Computed values

Task: estimate the optB88-vdW result for Cd2Pb2BiAs3 in C2, no. 5 (remark: doubtful: it includes the strain energy of another functional's geometry).
Answer: formation energy per atom 0.09 eV/atom

Q: What does HSE06 give for ordered Sn0.25Ge0.5Si0.25O2 in C2/m, no. 12?
A: The formation energy per atom is -1.90 eV/atom.

Q: What does r²SCAN give for MoRh6Ga in P4/mmm, no. 123?
A: The formation energy per atom is -0.33 eV/atom.

Q: What does r2SCAN+rVV10 give for W2TiSiC4 in P3m1, no. 156 (remark: doubtful: it includes the strain energy of another functional's geometry)?
A: The formation energy per atom is 0.16 eV/atom.

Task: estimate the LDA result for SnWS3Se in P3m1.
Answer: formation energy per atom -0.43 eV/atom

Task: estimate the r2SCAN+SOC result for Ta5Ti3C4 in Cm.
Answer: formation energy per atom -0.74 eV/atom

Q: What does HSE06 give for ZrAu3 in I4/mmm, no. 139?
A: The formation energy per atom is -0.47 eV/atom.

Task: estimate the OFR2 result for Ti2PdAu3 in P4mm, no. 99.
Answer: formation energy per atom -0.56 eV/atom

Q: What does HSE06 give for TiNb2Mn in Immm, no. 71?
A: The formation energy per atom is 0.31 eV/atom.

Q: What does LDA give for TaZrMoP3 in R3 (remark: doubtful: it includes the strain energy of another functional's geometry)?
A: The formation energy per atom is -1.02 eV/atom.

Task: estimate the optB88-vdW result for InGe2SbSe5 in P3m1, no. 156.
Answer: formation energy per atom -0.35 eV/atom

Q: What does LDA give for ordered Cd0.25Zn0.75S0.75Te0.25 in P3m1, no. 156?
A: The formation energy per atom is -0.60 eV/atom.

Task: estimate the TM result for MgCd2Hg2Te5 in Imm2 (remark: doubtful: it includes the strain energy of another functional's geometry).
Answer: formation energy per atom -0.32 eV/atom

Task: estimate the r²SCAN result for Mg2HfTiN4 in P2/m.
Answer: formation energy per atom -1.59 eV/atom

Task: estimate the GGA-PBEsol result for LuMoN3 in Ama2.
Answer: formation energy per atom -0.94 eV/atom

Q: What does optB88-vdW give for MgSiAs2 (magnesium silicon arsenide) in Pna2_1, no. 33?
A: The formation energy per atom is -0.35 eV/atom.

Task: estimate the GGA-PBEsol result for ordered W0.5Mo0.5Si in P2_1/m, no. 11.
Answer: formation energy per atom -0.29 eV/atom

Task: estimate the LDA result for VFeBi in P6_3/mmc, no. 194 (remark: doubtful).
Answer: formation energy per atom 0.41 eV/atom

Q: What does r2SCAN+D4 give for LiAlS2 (lithium aluminum disulfide) in R-3m, no. 166?
A: The formation energy per atom is -1.28 eV/atom.

Task: estimate the GGA-PBEsol result for AgSbSe3 in Cmcm, no. 63.
Answer: formation energy per atom -0.06 eV/atom

Task: estimate the PET-OMAD-S (machine-learned potential) result for Zn2NH in R-3m.
Answer: formation energy per atom 0.28 eV/atom

Q: What does r2SCAN+SOC give for CaScCu2Sn2 in P-3m1, no. 164?
A: The formation energy per atom is -0.54 eV/atom.

Task: estimate the LDA result for CdYAsSe in R3m, no. 160.
Answer: formation energy per atom -0.75 eV/atom

Q: What does GGA-PBEsol give for In4Al3Sb7 in R3m, no. 160?
A: The formation energy per atom is -0.08 eV/atom.